Calculated properties

Compound & Case & Functional & Remark & Result \\
\hline
HCl adsorbed on Si-terminated TaSi2(10-12) precovered with 5.9 Si per nm² & 1.53 nm² cell & RPBE//rev-vdW-DF2 & the same calculation in rev-vdW-DF2 missed its lab check on clean surfaces; the search may have missed a lower arrangement of the layer & adsorption energy ΔE$_{ads}$ (exothermic negative) 0.05 eV; ΔΔE_ads vs. clean surface (positive = weaker binding) 0.04 eV \\
AlHCl$_2$* on Al/Ru-terminated RuAl(110) & - & RPBE//rev-vdW-DF2 & the same calculation in rev-vdW-DF2 missed its lab check; some starts fell apart, so it may be short-lived & adsorption energy ΔE$_{ads}$ (exothermic negative) -2.13 eV; formation energy referenced to solid Al and gas-phase HCl and H$_2$ -3.76 eV \\
cyclopentadienyldicarbonylcobalt(I) on bare Pt(111) & molecular adsorption, coverage 0.94 nm⁻² & vdW-DF2 & the same calculation in r2SCAN+rVV10 missed its lab check & adsorbate binding energy E$_b$ (more negative = stronger binding) -1.74 eV \\
RhH(CO)$_4$ on the (111) surface of rhodium precovered with 7.9 oxygen atoms per nm² & in-plane cell area 1.01 nm² & r2SCAN+rVV10//rev-vdW-DF2 & the same calculation in rev-vdW-DF2 missed its lab check on clean surfaces; a ligand is bound by another atom than usual; the layer rearranges into a higher form than its reference, and a lower one may exist; an adsorbed state may be short-lived; it may split as it lands; the search may have missed a lower arrangement of the layer; the slab's lower magnetic state isn't used & adsorption energy ΔE$_{ads}$ (exothermic negative) -2.42 eV \\